DFT results

[r²SCAN] L12-ordered CrPt3, +2.25% biaxial (110) strain at constant perpendicular cell length: ⟨dNN⟩ = 2.755 angstrom, shortest Pt–X distance (X in the first shell) = 2.755 angstrom, largest Pt–ligand distance in the first coordination shell = 2.817 angstrom
[HSE] ZrSiO4 [F-43m], on the lattice of TiSiO4: ⟨dNN⟩ = 1.603 angstrom, Zr-site bond length averaged over the 4 nearest neighbours = 1.855 angstrom
[r²SCAN] CaCu4Zn2 [I4/mmm], on the lattice of CaAg4Zn2: ⟨dNN⟩ = 2.653 angstrom, Cu-site bond length averaged over the 11 nearest neighbours = 2.911 angstrom
[GGA-PBEsol] magnesium tellurite molybdate [#149], lattice fixed to that of MgMnTeO6: ⟨dNN⟩ = 1.941 angstrom, Mo-site bond length averaged over the 6 nearest neighbours = 1.911 angstrom
[GGA-PBEsol] WRuAg2 [#63], lattice fixed to that of WRuIr2: ⟨dNN⟩ = 2.555 angstrom, Ag-site bond length averaged over the 12 nearest neighbours = 2.723 angstrom
[r²SCAN] ordered Al0.5InGa0.5O3 [#187], lattice fixed to that of ScIn2GaO6: ⟨dNN⟩ = 2.015 angstrom, Al-site bond length averaged over the 5 nearest neighbours = 1.940 angstrom
[HSE] V4Rh4Ga2BiSb [#82], lattice fixed to that of Nb4Rh4Ga2BiSb: ⟨dNN⟩ = 2.532 angstrom, V-site bond length averaged over the 10 nearest neighbours = 2.872 angstrom
[r2SCAN+rVV10] HfZr2S3Se3 [P3m1], on the lattice of TiZr2S3Se3: ⟨dNN⟩ = 2.585 angstrom, Hf-site bond length averaged over the 6 nearest neighbours = 2.596 angstrom
[r²SCAN] YMo2B6 [#191], lattice fixed to that of YNb2B6: ⟨dNN⟩ = 1.997 angstrom, Mo-site bond length averaged over the 12 nearest neighbours = 2.506 angstrom
[r²SCAN] GeSi7 [I-42m], +3% biaxial strain in the (001) plane, other dimensions held: ⟨dNN⟩ = 2.406 angstrom, shortest Ge–X distance (X in the first shell) = 2.446 angstrom, largest Ge–ligand distance in the first coordination shell = 2.446 angstrom
[HSE] mercury(II) telluride [#154], +2.4% shear deformation between [11-20] and [0001]: ⟨dNN⟩ = 2.694 angstrom, shortest Hg–X distance (X in the first shell) = 2.688 angstrom, largest Hg–ligand distance in the first coordination shell = 2.708 angstrom
[r²SCAN] BeCd3SeTe3 [#8], lattice fixed to that of BeZn3SeTe3: ⟨dNN⟩ = 2.450 angstrom, Cd-site bond length averaged over the 4 nearest neighbours = 2.653 angstrom
[HSE06+D3] t-elemental selenium, -2.25% biaxial (10-10) strain at constant perpendicular cell length: ⟨dNN⟩ = 2.344 angstrom, shortest Se–X distance (X in the first shell) = 2.343 angstrom, largest Se–ligand distance in the first coordination shell = 2.344 angstrom
[r²SCAN] RbBeCl3 [#36], +2.4% strain along the [001] axis, no transverse cell relaxation: ⟨dNN⟩ = 2.277 angstrom, shortest Rb–X distance (X in the first shell) = 3.371 angstrom, largest Rb–ligand distance in the first coordination shell = 3.880 angstrom
[r²SCAN] ordered Sc2In0.5Al0.5 [#187], +4.5% shear deformation between [0001] and [1-100]: ⟨dNN⟩ = 2.922 angstrom, shortest Sc–X distance (X in the first shell) = 2.864 angstrom, largest Sc–ligand distance in the first coordination shell = 3.346 angstrom
[r²SCAN] MAX-phase niobium gallium carbide, +2.4% biaxial (10-10) strain at constant perpendicular cell length: ⟨dNN⟩ = 2.367 angstrom, shortest Nb–X distance (X in the first shell) = 2.191 angstrom, largest Nb–ligand distance in the first coordination shell = 2.214 angstrom
[HSE] MgHgO2 [R-3m], at 16 GPa (remark: doubtful: two programs disagree under PBEsol): ⟨dNN⟩ = 1.970 angstrom
[GGA-PBEsol] LaRhF6 [#148], lattice fixed to that of YRhF6: ⟨dNN⟩ = 2.010 angstrom, La-site bond length averaged over the 6 nearest neighbours = 2.321 angstrom
[r²SCAN] ScZrCuZn [#99], lattice fixed to that of ScZrAuZn: ⟨dNN⟩ = 2.889 angstrom, Cu-site bond length averaged over the 14 nearest neighbours = 3.084 angstrom
[r2SCAN+D3(BJ)] Hf4VS6Se4 [#156], lattice fixed to that of Hf4ZrS6Se4: ⟨dNN⟩ = 2.556 angstrom, V-site bond length averaged over the 6 nearest neighbours = 2.508 angstrom
[r2SCAN+rVV10] tungsten(IV) telluride [#160], +3% biaxial (0001) strain at constant perpendicular cell length: ⟨dNN⟩ = 2.749 angstrom, shortest W–X distance (X in the first shell) = 2.749 angstrom, largest W–ligand distance in the first coordination shell = 2.750 angstrom
[GGA-PBEsol] CuIrGa2 [Fm-3m], on the lattice of LiIrGa2: ⟨dNN⟩ = 2.605 angstrom, Cu-site bond length averaged over the 8 nearest neighbours = 2.605 angstrom
[r²SCAN] Na2CdSe2 [#156], lattice fixed to that of Na2CdS2: ⟨dNN⟩ = 2.699 angstrom, Se-site bond length averaged over the 7 nearest neighbours = 2.804 angstrom
[r²SCAN] TaAsO5 [#129] (remark: doubtful: two programs disagree under PBEsol): ⟨dNN⟩ = 1.719 angstrom, mean As–neighbor distance (4 nearest neighbors) = 1.672 angstrom
[GGA-PBEsol] GaGe [#129], lattice fixed to that of SnGe: ⟨dNN⟩ = 3.036 angstrom, Ga-site bond length averaged over the 13 nearest neighbours = 3.264 angstrom
[r²SCAN] RuAl2 [#139], +2.25% strain along the [001] axis, no transverse cell relaxation: ⟨dNN⟩ = 2.593 angstrom, shortest Al–X distance (X in the first shell) = 2.593 angstrom, largest Al–ligand distance in the first coordination shell = 3.123 angstrom
[r²SCAN] InAl2B2As5 [#160], +3.38% shear deformation between [11-20] and [0001]: ⟨dNN⟩ = 2.257 angstrom, shortest As–X distance (X in the first shell) = 2.074 angstrom, largest As–ligand distance in the first coordination shell = 2.533 angstrom
[r²SCAN] BaReN3 [#63], lattice fixed to that of BaMnN3: ⟨dNN⟩ = 1.787 angstrom, Re-site bond length averaged over the 4 nearest neighbours = 1.870 angstrom
[r²SCAN] Ba3Sr3As2PBr3 [Cm], +3.6% biaxial strain in the (010) plane, other dimensions held: ⟨dNN⟩ = 3.218 angstrom, shortest Ba–X distance (X in the first shell) = 3.195 angstrom, largest Ba–ligand distance in the first coordination shell = 3.660 angstrom
[GGA-PBEsol] GdScO2 [#166], lattice fixed to that of LuScO2: ⟨dNN⟩ = 2.035 angstrom, Gd-site bond length averaged over the 6 nearest neighbours = 2.257 angstrom
[HSE] K2BiO3F [#107], lattice fixed to that of K2NbO3F: ⟨dNN⟩ = 2.204 angstrom, Bi-site bond length averaged over the 6 nearest neighbours = 2.048 angstrom
[r²SCAN] V2MoO8 [#35], +2% biaxial (001) strain at constant perpendicular cell length: ⟨dNN⟩ = 1.733 angstrom, largest V–ligand distance in the first coordination shell = 2.027 angstrom